First-principles data

LDA run on CuAl2Se4 [P-42m], P substituting for Se, 1 in 16 (remark: doubtful: a reported test of magnetic order or of stability may not show what is said of it) finished: ΔE_sub = 1.3 eV
SevenNet-0 (machine-learned potential) run on NbVN₂ [P-6m2, No. 187], Sn atom occupying a Nb lattice site (site 2 of 2), substitution level 1/12 finished: ΔE_sub = 3.3 eV
LDA run on Zn₂AlTe₄ [P-42m, No. 111], Ni atom occupying a Zn lattice site, substitution level 1/8 finished: ΔE_sub = 1.1 eV
r2SCAN+D3(BJ) run on Ta₂Sn₃Se₁₀ [P-1, No. 2], In atom occupying a Sn lattice site (site 1 of 2), substitution level 1/6 finished: ΔE_sub = -0.1 eV
SevenNet-l3i5 (machine-learned potential) run on ZrSn4S10, P substituting for S (site 2 of 5) in a sheet, 1 in 20 finished: ΔE_sub = 1.5 eV
PET-OMat-S (machine-learned potential) run on Hf₂ZrVS₈ [P2/m, No. 10], N atom occupying a S lattice site (next to 2 Hf and 1 V), substitution level 1/16 (remark: doubtful: it includes the strain energy of another functional's geometry) finished: ΔE_sub = 0.6 eV
optB88-vdW run on Zr₅Ga₂Sb [Fmmm, No. 69], Sn atom occupying a Sb lattice site, substitution level 1/4 (remark: doubtful: it includes the strain energy of another functional's geometry) finished: ΔE_sub = 0.6 eV
PET-OMat-S (machine-learned potential) run on Mg2RuPt9 [P4/mmm], Fe substituting for Ru, 1 in 4 finished: ΔE_sub = -1.2 eV
rVV10 run on Hf₃Ta₂S₃Se₇ [P3m1, No. 156], F atom occupying a S lattice site (site 2 of 3), substitution level 1/9 finished: ΔE_sub = -1.6 eV
SevenNet-0 (machine-learned potential) run on Mg₂MnIr₅B₂ [P4/mbm, No. 127], Cu atom occupying an Ir lattice site (4-fold site), substitution level 1/20 (remark: not the ground state) finished: ΔE_sub = 0.5 eV
r2SCAN+D3(BJ)-ATM+SOC run on Hg3ZnS2Se2 [Cmm2], Cu substituting for Zn, 1 in 4 (remark: doubtful: it includes the strain energy of another functional's geometry) finished: ΔE_sub = 1.6 eV
PBEsol run on γ′-Pt₃Al, Si atom occupying an Al lattice site, substitution level 1/8 finished: ΔE_sub = 1.1 eV
HSE06 run on laitakarite (Bi₄Se₃), P atom occupying a Bi lattice site (3-fold site), substitution level 1/16 (remark: doubtful: it includes the strain energy of another functional's geometry) finished: ΔE_sub = 0.4 eV
OFR2 run on Pt7Cu [Fm-3m], Ge substituting for Cu, 1 in 4 (remark: doubtful: it includes the strain energy of another functional's geometry) finished: ΔE_sub = -0.4 eV
HSE06 run on tetragonal PdS, Br atom occupying a S lattice site, substitution level 1/16 (remark: doubtful: it includes the strain energy of another functional's geometry) finished: ΔE_sub = 1.0 eV
LDA run on KICl₂ [P6₃/mmc, No. 194], Na atom occupying a K lattice site, substitution level 1/8 (remark: doubtful: it includes the strain energy of another functional's geometry) finished: ΔE_sub = 0.5 eV
r2SCAN-L run on ZrIBr₂ [Cmcm, No. 63], S atom occupying a Br lattice site, substitution level 1/16 (remark: doubtful: it includes the strain energy of another functional's geometry) finished: ΔE_sub = -0.2 eV
r2SCAN run on Heusler TaCo₂Al, Cu atom occupying an Al lattice site, substitution level 1/8 finished: ΔE_sub = 2.0 eV
rVV10 run on TiP₂O₆F₂ [P-3, No. 147], Sb atom occupying a P lattice site, substitution level 1/6 finished: ΔE_sub = 4.4 eV
vdW-DF-C09 run on alpha-V₂O₅ [Pmmn, No. 59], P atom occupying an O lattice site (2-fold site), substitution level 1/20 (remark: doubtful: it includes the strain energy of another functional's geometry) finished: ΔE_sub = 5.8 eV
rSCAN run on BeSiSb₂ [I-42d, No. 122], Ga atom occupying a Si lattice site, substitution level 1/8 (remark: doubtful: it includes the strain energy of another functional's geometry) finished: ΔE_sub = -0.3 eV
rVV10 run on 6R-TaSe₂, Re atom occupying a Ta lattice site (site 2 of 2), substitution level 1/8 finished: ΔE_sub = 1.0 eV
PET-OMat-S (machine-learned potential) run on Rb₂NaHgF₆ [I4/m, No. 87], Cs atom occupying a Rb lattice site, substitution level 1/6 finished: ΔE_sub = 0.0 eV
rev-vdW-DF2 run on orthorhombic SiSe₂, Pt atom occupying a Si lattice site, substitution level 1/12 (remark: doubtful: it includes the strain energy of another functional's geometry) finished: ΔE_sub = 2.1 eV
MACE-MPA-0 (machine-learned potential) run on sphalerite ZnTe, Hf atom occupying a Zn lattice site, substitution level 1/16 finished: ΔE_sub = 1.0 eV
BLYP run on LiBa₂RuO₆ [Fm-3m, No. 225], Sr atom occupying a Ba lattice site, substitution level 1/8 (remark: doubtful: it includes the strain energy of another functional's geometry) finished: ΔE_sub = 0.1 eV
vdW-DF2 run on Y3CuO6 [P-1], Sc substituting for Y (6-fold site), 1 in 9 (remark: doubtful: it includes the strain energy of another functional's geometry) finished: ΔE_sub = 0.3 eV
vdW-DF2 run on SrMgAu₂Ge₂ [C2/m, No. 12], Cu atom occupying an Au lattice site, substitution level 1/8 (remark: doubtful: it includes the strain energy of another functional's geometry) finished: ΔE_sub = 0.3 eV
rev-vdW-DF2 run on As₈Se₃ [R-3m, No. 166], Br atom occupying a Se lattice site (6-fold site), substitution level 1/12 finished: ΔE_sub = 0.1 eV
r2SCAN run on Ta₂VFe₃ [R-3m, No. 166], Zr atom occupying a vanadium lattice site, substitution level 1/4 (remark: doubtful) finished: ΔE_sub = 1.6 eV
HSE06 run on AuCu2Zn [I4/mmm], Pd substituting for Au, 1 in 8 finished: ΔE_sub = -0.6 eV
AM05 run on Cd₂HgSeTe₂ [Cmc2₁, No. 36], Cl atom occupying a Se lattice site, substitution level 1/6 (remark: doubtful: it includes the strain energy of another functional's geometry) finished: ΔE_sub = 0.3 eV